m-HfO2, indium–fluorine complex (In_Hf–F_O), charge +1, spin 1/2, on the O site with 3 Hf at a mean 2.08 Å, about C1 symmetry, nucleus: O with 3 Hf at 2.04 to 2.19 Å, 2.77 Å from the atom with the most spin by r2SCAN on HSE06 geometries -> N↑ − N↓ in the atom's Voronoi cell 0.065 electrons